Simulation summary

| Crystal | Symmetry | Case | Functional | Remark | Result |
|---|---|---|---|---|---|
| the reaction Ru(acac)2(CO)2(g) + chd(g) → Ru(s) + cyclo[CH2CH2CH2CH2CHCH](g) + 3 C2H4(g) + 6 CO(g) | - | acac: acetylacetonate, chd: 1,3-cyclohexadiene | rev-vdW-DF2 | this method missed its lab check, putting depositions too far uphill | reaction energy without zero-point or thermal corrections 7.84 eV; ΔG_rxn (200 °C, each gas at 1 bar) 1.26 eV; ΔG_rxn (300 °C, each gas at 1 bar) 0.02 eV; ΔG_rxn (400 °C, each gas at 1 bar) -1.20 eV |
| HfO₂/InP(001) stack (In-terminated substrate) | - | O atom (bonded to 3 Hf at 2.13 to 2.20 Å and 1 In at 2.27 Å; 2.3 Å into the amorphous HfO2 from the interface) in a stack | HSE06 | one small model of the interface | ground-state intrinsic atomic orbital (IAO) charge on the oxygen atom -0.79 e |
| antipolar orthorhombic (Pbca) Hf0.5Zr0.5O2 with Si on 6.25% of the cation sites | - | clamped to the polar phase's (111) plane at -1% biaxial strain, in its own lowest orientation, one quasi-random Hf15Zr15Si2O64 cell | r2SCAN+rVV10 | not checked against measurements | shortest pseudocubic lattice parameter 4.992 Å; second-longest pseudocubic lattice parameter 5.037 Å; maximum pseudocubic lattice parameter 5.204 Å |
| amorphous InGaZnO4 (cooled at 3 K/ps) | - | O atom (bonded to 1 In, 1 Ga and 2 Zn at 1.96 to 2.21 Å), defect-free, quenched sample 7 | HSE06 on r2SCAN geometries | such values missed their lab check; a learned potential made the glass | C_Q (e²qQ/h) of ¹⁷O -2.32 MHz |
| clean adatom-covered Ge(111)-(2×2) surface | - | reaction SiH3CH3(g) → SiH2CH3* + H* (dissociative adsorption; SiH2CH3 goes to the Ge rest atom and H to the Ge adatom) at an adatom and the nearest rest atom (bare Ge and bare Ge), 1.66 nm² cell | r2SCAN+rVV10 | - | new Si-Ge bond length in the product 2.39 Å; new H-Ge bond length in the product 1.55 Å |
| AlNi | Pm3̄m | in shear on (110) along [1-11], other stresses relaxed | r2SCAN | - | frequency of the softest non-translational phonon mode in a small supercell under 28.9% shear strain (negative values denote imaginary modes) 2.75 THz |
| a-Si₃N₄ surface bearing 4.3 NH₂ groups and 4.3 NH groups per nm² | - | trichloro(cyclopentadienyl)hafnium adsorbed on a full inhibitor layer of acetylacetone (enol) (bound by Hacac + NH2* → C5H7O2* + NH3; 3.4 per nm²), less one molecule per cell,, 1.16 nm² cell | transition-state theory on HSE06-D3(BJ)//r2SCAN+rVV10 | not checked against measurements; one patch of a glass that a learned potential made; the slab has a lower form; with estimated vibrations | Arrhenius E_a for molecular desorption at 250 °C 0.96 eV; log10 of the molecular desorption rate constant in s⁻¹ at 150 °C 9.3; log10 of the molecular desorption rate constant in s⁻¹ at 250 °C 11.5; log10 of the molecular desorption rate constant in s⁻¹ at 350 °C 13.0 |
| Mo | Im3̄m | random distribution of interstitial hydrogen, 3.0 per 100 lattice sites | PBEsol | - | density 10.4 g/cm^3; volume change relative to the perfect crystal with the same number of lattice sites (uncertainty at least 0.5 percentage points) 0.6 % |
| gaseous Cu | - | name: copper atom | ωB97M-V//ωB97X-D3(BJ) | not checked against measurements | adiabatic ionisation energy 7.70 eV |
| gaseous N,N'-di-tert-butylacetamidine (HtBu-amd) | - | C atom (bonded to 3 H and C; C-C 1.53 Å; the 2nd highest in binding energy of 3 such; one of 3 alike), isolated molecule | PBEsol ΔSCF on r2SCAN+rVV10 geometries | - | binding energy E_b of the carbon 1s level with respect to the vacuum level on a scale anchored to one measured peak 289.95 eV; C 1s BE shift from C with 4 bonded H neighbors in CH₄ vapor -0.89 eV |
| Rh(chd) adsorbed on Rh(111) | - | chd: 1,3-cyclohexadiene | RPBE//rev-vdW-DF2 | the same calculation in rev-vdW-DF2 missed its lab check | formation energy relative to Rh(s), CH₄(g) and H₂(g) 7.08 eV |
| gaseous Pt(CO)2⁺ | - | doublet, cation of: dicarbonylplatinum | ωB97X-D3(BJ) | - | Pt–C distance (center to ligand) 1.986 Å; ∠C–Pt–C 180 ° |
| B-doped wurtzite GaN with B on 4.17% of cation sites | - | (0001) film at -1% biaxial strain, one quasi-random Ga46B2N48 cell, lowest unconstrained path found for polarization reversal in 48 formula units | r2SCAN+rVV10 | not checked against measurements | energy barrier for polarization reversal 121.1 meV per formula unit |
| Al substituting for Co at the coincidence interface of Si-terminated CoSi2(111) with Ru(0001) | - | substituting for Co 1.4 Å from the interface plane, one solute atom per 0.86 nm², matched at 7:13 surface cells, rotated by 5.2°, Ru strained by 2% and 2% | r2SCAN | not checked against measurements; an idealized interface, with no sites tried inside the Ru | E_seg vs. substitutional solute in bulk CoSi₂ (E_seg < 0: segregation favored) -0.64 eV |
| amorphous In-Ga-Zn oxide (In:Ga:Zn = 5:1:6) | - | interstitial H (charge 0; with a neutral H atom or a hole on O) | r2SCAN | not checked against measurements; a learned potential made the glass; such forms are almost never the stable ones; most sites ionize in HSE06 | total In, Ga and H hyperfine broadening of the ESR signal (1σ), average of 10 sites 15.2 mT; rms width of the whole ESR spectrum from In, Ga and H hyperfine splittings (smallest of 10 sites) 8.2 mT; largest overall EPR linewidth (standard deviation) from In, Ga and H hyperfine interactions across 10 sites 23.8 mT; 1σ variation in the total rms hyperfine broadening of the ESR spectrum by In, Ga and H nuclei over 10 sites 4.6 mT |
| amorphous Ta2O5 with 4.7 OH per nm², carrying the product of O-H* + Ru(dmbd)(CO)3 → O-Ru(CO)3(dmbd·H)* | - | H2 adsorbed, 1.27 nm² cell | optB88-vdW//r2SCAN+rVV10 | not checked against measurements; one patch of a glass that a learned potential made; the precursor's own reaction is doubtful; the slab has a lower form | energy change on adsorption of the intact molecule (negative if bound) -0.15 eV |
| amorphous SiO₂ surface with an OH density of 4.1 nm⁻² | - | reaction O-H* + Ru(tmm)(CO)3 → O-Ru(CO)3(tmm·H)* (Ru(tmm)(CO)3 = tricarbonyl(trimethylenemethane)ruthenium) at a full inhibitor layer of 1,2,4-triazole (bound by triazole + OH* → C2H2N3* + H2O; 3.4 per nm²), 1.45 nm² cell | ωB97M-V//r2SCAN+rVV10 | not checked against measurements; an unconfirmed saddle; one patch of a glass that a learned potential made; the slab has a lower form | E_TS − E(separated reactants) 1.53 eV; E_a from the adsorbed state 2.17 eV; shift of the transition-state energy by the inhibitor, inhibited less uninhibited surface, each at its best site 1.40 eV |
| wz-AlN with B on 16.7% of all cation sites, added plane by plane to adjacent (0001) layers | - | stress-free, Al40B8N48 cell, uniform polarization reversal through the layered hexagonal structure | r2SCAN | - | P_s along c (ΔP/2) 144.9 μC/cm2 |
| dissociation of adsorbed CH₃OH into adsorbed CH₂OH and H on the Al/Ir-terminated IrAl(110) surface | - | - | rev-vdW-DF2 | - | length of the breaking C-H bond in the transition state 1.43 Å; rigid-slab imaginary frequency at the first-order saddle point, given as a positive number 785 cm⁻¹; net atomic Bader charges summed over the adsorbate in the transition state -0.16 e; ZPE correction to E_a,fwd -0.14 eV |
| Sn_2/graphene | - | lowest form found, unreacted with the surface | rev-vdW-DF2 | the same calculation in r2SCAN+rVV10 missed its lab check | energy gain per atom on clustering of isolated adatoms (positive if clustering is favourable) 1.02 eV; E_(N−1) + E_1 − E_N (adsorbed clusters and isolated adatom) 2.03 eV |
| In-Ga-Zn oxide (amorphous, 5:1:3 metal atomic ratio) | - | O atom (neighbours In at 2.11 Å (which has 5 O), In at 2.14 Å (6 O), In at 2.15 Å (4 O), In at 2.17 Å (5 O); 2.64 Å from the defect) at an O vacancy (charge +1; the missing O was bonded to 4 In; nearest metals In at 2.0 Å, In at 2.4 Å, In at 2.6 Å, In at 2.6 Å and Zn at 3.3 Å) | r2SCAN | a learned potential made the glass; it may ionize in a larger cell | N_s↑ − N_s↓ in the atom's PAW sphere 0.009 electrons; p-projected spin density integrated over the atomic PAW sphere 0.048 electrons |
| Si(100)-(2×1), with one H on each dimer atom | - | reaction Si-H* + SiH2(NEt2)2 → Si-SiH2(NEt2)* + HNEt2 (ligand exchange on a hydrogen-ended surface), 1.18 nm² cell | RPBE//r2SCAN+rVV10 | not checked against measurements; the by-product is still bonded | reaction energy from separated reactants to adsorbed products, before desorption 1.33 eV; desorption energy of the gaseous product -1.02 eV |
| K + Mn system (two neutral atoms in free space) | - | lowest electronic state found | scalar-relativistic r2SCAN | - | E(HOMO) at a distance of 1.8 Å -2.96 eV; E(HOMO) at a distance of 2 Å -2.71 eV; E(HOMO) at a distance of 2.2 Å -2.40 eV; E(HOMO) at a distance of 2.4 Å -2.14 eV; E(HOMO) at a distance of 2.6 Å -1.96 eV; E(HOMO) at a distance of 2.8 Å -1.83 eV |
| single Co adatom on the Cu(111) surface alloy with 25 at.% Al in the outermost layer | - | - | transition-state theory on r2SCAN+rVV10 | not checked against measurements; the added element's arrangement is assumed | surface-diffusion hop rate per path, lowest-barrier direction, 25 °C 6.2e+07 s⁻¹; surface-diffusion hop rate per path, lowest-barrier direction, 100 °C 5.2e+08 s⁻¹; surface-diffusion hop rate per path, lowest-barrier direction, 250 °C 5.9e+09 s⁻¹; surface-diffusion hop rate per path, lowest-barrier direction, 400 °C 2.2e+10 s⁻¹ |
| amorphous HfO₂ surface with an OH density of 6.7 nm⁻² | - | reaction [CHO2]* + HfCl4 → Cl* + [CHO2]HfCl3* at a full inhibitor layer of HCOOH (bound by HCOOH + OH* → CHO2* + H2O; 6.7 per nm²), less one molecule per cell,, 1.19 nm² cell | optB88-vdW//r2SCAN+rVV10 | not checked against measurements; in the adsorbed product the ligand only bridges to the surface; one patch of a glass that a learned potential made; other bonds change too | reaction energy from the separated reactants to the adsorbed products -1.27 eV |
| Si + Lu system (two neutral atoms in free space) | - | lowest electronic state found | scalar-relativistic r2SCAN | - | energy of the next electron configuration found above the lowest at 2.2 Å separation 0.34 eV |
| the aqueous oxidation of the Si-Si bond of Si(OSiH3)2(SiH3)-SiH3 (a cluster model of silicon under its native oxide) by H2O2 | - | 3 further explicit waters, etchant at 1 mol/L, multistep oxidation | ωB97M-V/C-PCM//B3LYP-D4 | this method missed its lab check; in ωB97M-V/SMD it lies below a neighboring minimum, so is no barrier from that side | ΔG at 25 °C from the separated reactants to the first transition state (Si–O bond formation with hydrogen transfer) 72.6 kJ/mol |
| reaction Mo(CH3NCH2)(N(CH3)2)* → Mo(N(CH3)2)* + CH3NCH2* on Mo/N-terminated β-Mo2N(001) | - | - | RPBE//rev-vdW-DF2 | the saddle has no imaginary mode on a rigid slab | barrier height from the adsorbed reactant to the transition state 1.40 eV |
| gaseous MoI3 | - | name: molybdenum triiodide | ωB97M-V//ωB97X-D3(BJ) | not checked against measurements; unsure, as CCSD(T) disagrees | IE_v 8.52 eV |
| monoclinic ZrO₂(1̄11), hydroxylated (4.5 bridging OH per nm²) | - | reaction Mo(NMe2)4 → Mo(NMe2)3* + NMe2* (with further changes of bonds; Mo(NMe2)4 = tetrakis(dimethylamido)molybdenum), 1.33 nm² cell, gas at 10 Pa | transition-state theory on r2SCAN+rVV10 | this method missed its lab check on sticking probabilities; a lower path may exist; includes a rearrangement of the surface; its electronic state is in doubt; with estimated vibrations | log10 of the forward prefactor in s⁻¹ at 250 °C, with the adsorbed state as the initial state 12.4; log10 of the rate constant from the adsorbed state in s⁻¹ at 250 °C -1.6 |
| gaseous GeMe3(iPr) | - | name: isopropyltrimethylgermane | B2GP-PLYP-D3(BJ)//ωB97X-D3(BJ) | not checked against measurements | IE_v 9.22 eV; adiabatic ionisation energy 8.19 eV |
| Ir | Fm3̄m | under a constant hydrostatic tension of 2 GPa, in tension along [100], other stresses relaxed, stress and strain counted from the hydrostatic state | PBEsol | past the first instability in r2SCAN | true tensile stress at 27.5% strain 51.4 GPa; true tensile stress at 30% strain 50.7 GPa; true tensile stress at 32.5% strain 49.4 GPa |